DFT results

[r2SCAN meta-GGA] amorphous Ga2O3, O atom (bonded to 3 Ga at 1.85 to 1.98 Å) (the lower in coupling of 2 such), defect-free, quenched sample 3 (remark: such values missed their lab check; a learned potential made the glass): C_Q (e²qQ/h) of ¹⁷O = -3.49 MHz, quadrupolar asymmetry = 0.74
[scalar-relativistic r2SCAN] isolated neutral Cl–Ba atom pair, lowest electronic state found, spin-unrestricted: total spin squared ⟨S²⟩ at an interatomic distance of 0.25 Å = 1.76, total spin squared ⟨S²⟩ at an interatomic distance of 0.3 Å = 4.32, total spin squared ⟨S²⟩ at an interatomic distance of 0.35 Å = 0.75, total spin squared ⟨S²⟩ at an interatomic distance of 0.4 Å = 0.75, total spin squared ⟨S²⟩ at an interatomic distance of 0.45 Å = 0.75, total spin squared ⟨S²⟩ at an interatomic distance of 0.5 Å = 0.76
[ωB97M-V//PBE0-D3(BJ)] gas-phase reaction Sc(Me-amd)Cp2 → Sc(Me-amd)Cp + Cp, Me-amd: N,N'-dimethylacetamidinate (remark: not checked against measurements): ΔH_298K of reaction = 403.6 kJ mol⁻¹
[DD-RSH-CAM] h-BN (P63/mmc), Mn on B's site: nearest-neighbour Mn–N distance, charge state +1 = 1.81 angstrom, Mn off-site displacement, q = +1 = 1.00 angstrom, nearest-neighbour Mn–N distance, charge state 0 = 1.81 angstrom, Mn off-site displacement, q = 0 = 1.02 angstrom, nearest-neighbour Mn–N distance, charge state -1 = 1.94 angstrom, Mn off-site displacement, q = -1 = 1.12 angstrom
[binary-encounter-Bethe (BEB) theory on Hartree-Fock orbitals with an ωB97M-V threshold] gaseous Mo(O)MeCl, name: chloro(methyl)oxomolybdenum (remark: not checked against measurements; Hartree-Fock's electronic state may differ from DFT's): electron-impact TICS at 70 eV = 11.3 Å², electron-impact TICS at 100 eV = 11.1 Å², electron-impact TICS at 200 eV = 9.03 Å², electron-impact TICS at 500 eV = 5.39 Å², electron-impact TICS at 1000 eV = 3.29 Å²
[transition-state theory on r2SCAN+rVV10] pristine Cu(111), reaction [I]* + Ru(EtCp)2 → EtCp* + [I]Ru(EtCp) (Ru(EtCp)2 = bis(ethylcyclopentadienyl)ruthenium) at a full inhibitor layer of iodoethane (bound by EtI → C2H5* + I*; 2.7 per nm²), less one molecule per cell,, 1.48 nm² cell, gas at 10 Pa (remark: not checked against measurements; an unconfirmed saddle; with estimated vibrations): log10 A (s⁻¹), reaction from the adsorbed state, 250 °C = 13.9, lg(k/s⁻¹) for the reaction starting from the adsorbed state, 250 °C = -5.9
[DD-r2SCAN] α-quartz silicon dioxide, Ga incorporated on the Si sublattice complexed with H in an interstitial position (Ga(Si)–H(i)), net spin 0 μB at charge 0 and 1 μB at charge -1 (remark: it has rearranged away from the named sites; one charge is never the lowest (negative U); such values missed their lab check): E_abs for electron photoemission to the conduction band from q = -1 (vertical) = 4.47 eV, vertical PL energy, valence band hole captured by the defect at q = -1 = 6.11 eV
[HSE06 on r2SCAN geometries] amorphous indium gallium zinc oxide with an atomic ratio of In:Ga:Zn = 3:1:2, O atom (bonded to 2 In and 2 Zn at 1.92 to 2.23 Å), defect-free, quenched sample 2 (remark: such values missed their lab check; a learned potential made the glass): C_Q (e²qQ/h) of ¹⁷O = -1.87 MHz
[r2SCAN+rVV10] HfO2(-111) (monoclinic, hydroxylated, terminal OH 2.3/nm², bridging OH 2.3/nm²), gain peak (mostly the O-H stretch of hydrogen-bonded OH bonded to two Hf; the higher in wavenumber of 2 such) in the infrared difference spectrum (after less before, reacting groups only, field normal to the surface, 20 cm-1 line width) of the step O-H* + MoO2Cl2 → O-MoO2Cl* + HCl, 1.3 nm² cell (remark: such values missed their lab check in r2SCAN+rVV10; the product may have lower forms): harmonic frequency = 3670 cm-1
[RPBE//rev-vdW-DF2] elementary step W(CH3)3(CH)* + * → W(CH3)2(CH)* + CH3* on W(110): energy barrier for the surface reaction from the adsorbed initial state = 0.23 eV
[r2SCAN meta-GGA] Sb-doped Ge (Fd-3m, 3.12 at.% substitutional Sb, 1.4×10²¹ cm⁻³), periodic array of neutral dopants, at the undoped r2SCAN lattice (remark: rough, as the carriers share unlike valleys): ⟨Δa/a⟩ expected on full cell relaxation = 0.738 %, linear lattice strain per unit dopant concentration = 5.40 Å^3
[ωB97M-V//ωB97X-D3(BJ)] gas-phase dissociative electron attachment e⁻ + WO2Me2 → W(O)Me2⁻ + O (remark: not checked against measurements): thermodynamic energy threshold E_thr at 0 K = 6.44 eV